According to r2SCAN+rVV10, (1,5-cyclooctadiene)dimethylplatinum adsorbed on α-cristobalite SiO2(101) with 4.9 single silanols per nm² (coverage 0.61 per nm², intact) has a closest bonding distance of adsorbate Pt to surface H of 2.27 angstrom and a largest-magnitude change in Pt-C bond length on adsorption (signed) of 0.040 angstrom.